Computed values

CrZrSbO6 (space group No. 102) by r2SCAN+U → modulus of rigidity 104 GPa, modulus of elasticity 269 GPa